First-principles data

Q: What does PBEsol on HSE06 geometries give for the Va_O defect in α-quartz germanium oxide (P3121) (charge +1, spin 1/2, about C1 symmetry, nucleus: Ge with 4 O at 1.74 to 1.75 Å, 3.18 Å from the atom with the most spin) (remark: this charge is never the stable one)?
A: The nuclear quadrupole coupling constant CQ of ⁷³Ge is 7.17 MHz and the spin density integrated over the atom's Voronoi cell is 0.015 electrons.